First-principles data

CsMgP (P4/nmm) | r2SCAN | ΔEf -0.78 eV/atom
intermetallic Ti2Ir (I4/mcm) | PBEsol | ΔEf -0.56 eV/atom
cadmium zinc oxide (CdZnO2) (P3m1) | r2SCAN | ΔEf -1.37 eV/atom
KVHFI2 (Pmmm) | optB88-vdW (remark: doubtful: it includes the strain energy of another functional's geometry) | ΔEf -1.42 eV/atom
ZrSn3S7Se (R3m) | HSE06 (remark: doubtful: it includes the strain energy of another functional's geometry) | ΔEf -0.68 eV/atom
lithium copper bromide (Li4CuBr5) (R3m) | r2SCAN | ΔEf -1.57 eV/atom
intermetallic Hf3Fe4Ga (R-3m) | HSE06 | ΔEf 0.16 eV/atom
barium strontium lithium phosphide (BaSrLi2P2) (P-3m1) | HSE06 (remark: doubtful: it includes the strain energy of another functional's geometry) | ΔEf -1.06 eV/atom
Cd3Zn3S4Se2 (C2/m) | HSE06 | ΔEf -0.59 eV/atom
strontium magnesium vanadium oxide (SrMg2V2O8) (R3m) | RPA@r2SCAN | ΔEf -2.62 eV/atom
tungsten tin selenide (WSnSe4) (Cm) | MACE-MPA-0 (machine-learned potential) (remark: doubtful: it includes the strain energy of another functional's geometry) | ΔEf -0.24 eV/atom
Ti6C5Se (C2/m) | SevenNet-0 (machine-learned potential) | ΔEf -0.90 eV/atom
Ag2HgSiSe4 (I-42m) | SevenNet-0 (machine-learned potential) | ΔEf -0.27 eV/atom
lithium nickel iodide (LiNiI4) (P2/m) | LDA (remark: doubtful: it includes the strain energy of another functional's geometry) | ΔEf -0.76 eV/atom
In6GaP7 (R3) | SevenNet-l3i5+D3(BJ) (machine-learned potential) | ΔEf -0.21 eV/atom
intermetallic Zr2MoAu (P4/mmm) | SCAN (remark: doubtful: it includes the strain energy of another functional's geometry) | ΔEf -0.49 eV/atom
Ag2Al (Cmcm) | PBEsol | ΔEf -0.12 eV/atom
intermetallic ZrPdGa (P6_3/mmc) | revTPSS (remark: doubtful: it includes the strain energy of another functional's geometry) | ΔEf -0.80 eV/atom
intermetallic Ti2Fe7 (Fmmm) | MACE-MPA-0 (machine-learned potential) | ΔEf -0.15 eV/atom
CaTiGeO5 (C2/c) | r2SCAN | ΔEf -2.90 eV/atom
Fe3Ge (Pm-3n) | MACE-MPA-0 (machine-learned potential) | ΔEf -0.07 eV/atom
InGa4PAs4 (R3m) | PBEsol | ΔEf -0.28 eV/atom
intermetallic Ni6Ga2Zn (C2/m) | r2SCAN | ΔEf -0.17 eV/atom
Lu2CN2O2 (P-3m1) | MACE-MPA-0 (machine-learned potential) | ΔEf -2.39 eV/atom
strontium zinc antimonide (Sr2ZnSb2) (Cmc2_1) | LDA (remark: doubtful: it includes the strain energy of another functional's geometry) | ΔEf -0.85 eV/atom
Cs3PoF (Pm-3m) | PBEsol | ΔEf -1.65 eV/atom
SiSb4Se7 (P-3m1) | rVV10 | ΔEf -0.20 eV/atom
Hf2Rh2Zn (Immm) | SevenNet-l3i5 (machine-learned potential) | ΔEf -0.79 eV/atom
Pb2CdSnSe2S2 (Pm) | r2SCAN | ΔEf -0.59 eV/atom
intermetallic CaNi2Pd2In6 (Amm2) | HSE06 (remark: doubtful: it includes the strain energy of another functional's geometry) | ΔEf -0.44 eV/atom
carbon dioxide phase I | r2SCAN (remark: doubtful: it includes the strain energy of another functional's geometry) | ΔEf -1.36 eV/atom
intermetallic MgTaRuIr (F-43m) | r2SCAN | ΔEf -0.65 eV/atom